First-principles data

compound  symmetry  case  method  remark  result
La2 Na1 O6 Ru1  P2₁/c  calcium-on-sodium substitution, 1 of 4 replaced  SCAN+rVV10  not the ground state  total magnetization of the cell 11 μ_B; largest single-site spin moment (m_max) 1.947 μ_B
Mg1 Rh2(10-10) surface  P6₃/mmc  8.8-Å-thick slab  DFT (r2SCAN)  -  work function 4.1 eV
Al2 Ga1 Ni4 Y1(11-20) surface  R-3m  6.0-Å-thick slab  DFT (PBEsol)  -  γ_surf 1.7 J m⁻²
Ca1 Ge1 O4 Pb1  Fdd2  -  SevenNet-0 (machine-learned potential)  doubtful: the cell and its end members may not have kept one structure  mixing enthalpy with respect to Fddd Ca₂GeO₄ and Fddd Pb₂GeO₄ 0.047 meV per atom
Mo4 Zr1  -  (100)-cut slab, t_film ≈ 7 Å, surface ∥ parent {210}_cubic, outermost Mo → W  optPBE-vdW  -  work function 4.6 eV
La8As3P3N  R-3m  neutral As-on-P antisite, 30-atom cell, from the pure elements  DFT (PBEsol)  -  ΔEf 0.1 eV
NbPdSi  Pnma  (010) surface, 7.5 Å film  DFT (r2SCAN)  -  average DOS within approximately ±0.2 eV of the Fermi level 0.701 states/eV per atom
C2 O6 Rb1 Tl1  R-3  neutral helium interstitial, supercell size: 40 atoms  DFT (r2SCAN)  -  maximum displacement of a host atom from its unrelaxed position 0.091 angstrom
CmO₂(110) surface  Fm-3m  9.5-Å-thick slab  LDA+U  -  net magnetization 2.0 μB per atom
Hf4 S4 Se6 Ti1  P3m1  neutral selenium self-interstitial, 45-atom cell, chemical potentials of the pure elements  DFT (LDA)  doubtful: it includes the strain energy of another functional's geometry  ΔEf 1.3 eV
Ag1 Cu2 S4 Ti1  I-42m  bromine-on-sulfur substitution, 1 of 16 replaced  DFT (r2SCAN)  -  length of lattice vector a 5.470 angstrom; lattice parameter c 10.72 angstrom; ⟨dNN⟩ (dopant site, 4-fold coordination) 2.811 angstrom; lattice volume change on a per-atom basis 1.686 %
Ag1 Mg1 Zn2(100) surface  I-4m2  8.2-Å-thick slab  r²SCAN+D3(BJ)  -  work function 4.0 eV
Co1 Ge4 Mo1  Pmc2₁  neutral vacant molybdenum site, 24-atom cell, chemical potentials of the pure elements  hybrid DFT (HSE06)  doubtful: it includes the strain energy of another functional's geometry  ΔEf 1.8 eV
Au3 O6 Sc1  P-1  -  BLYP  doubtful: it includes the strain energy of another functional's geometry  enthalpy of formation -1.1 eV/atom
Cl1 Cr1 O1  Pmmn  ultrathin sheet, 2L  DFT (r2SCAN)  -  largest single-site spin moment (m_max) 2.912 μ_B
F4 Fr5 H1  I4/m  -  DFT (PBEsol)  -  elastic tensor component C13 10.12 GPa; elastic tensor component C33 40.84 GPa; elastic tensor component C44 6.78 GPa; Poisson's ratio (Voigt–Reuss–Hill average) 0.299; polycrystalline P-wave velocity 2.204 km s⁻¹; S-wave velocity of the polycrystalline material 1.180 km s⁻¹